Compound  Space group  System  Method  Remark  Result
HfO2  Pca21  Zr on Hf's site, net spin 0 μB at charge 0 and 1 μB at charge -1  r2SCAN meta-GGA  such values missed their lab check  relaxation energy in charge state 0, from the equilibrium geometry of charge state -1 0.89 eV; Huang–Rhys factor in charge state 0, starting from the geometry of charge state -1 20; effective phonon energy at charge 0, 0/-1 configuration coordinate 36 meV; effective phonon energy at charge -1, 0/-1 configuration coordinate 29 meV; FWHM at 0 K of the luminescence from hole capture by a centre of charge -1 0.53 eV
2H-aluminum nitride  -  Pt on the Al site (Pt_Al), N↑ − N↓ equivalent to 1 μB at q = -2 and 0 μB at q = -3  HISS  such values missed their lab check  relaxation energy in charge state -2, from the equilibrium geometry of charge state -3 1.09 eV; Huang–Rhys factor in charge state -2, starting from the geometry of charge state -3 65; effective phonon energy at charge -2, -2/-3 configuration coordinate 14 meV; relaxation energy in charge state -3, from the equilibrium geometry of charge state -2 1.05 eV; Huang–Rhys factor in charge state -3, starting from the geometry of charge state -2 49; effective phonon energy at charge -3, -2/-3 configuration coordinate 18 meV
θ-aluminum oxide  -  Al-site vacancy (V_Al), Al site, CN = 4 (O), d_avg = 1.77 Å, M = 3 μB (q = 0), 2 μB (q = -1)  r2SCAN meta-GGA  the spin is unsure; from an extrapolated curve; such values missed their lab check  relaxation energy in charge state 0, from the equilibrium geometry of charge state -1 0.87 eV; Huang–Rhys factor in charge state 0, starting from the geometry of charge state -1 14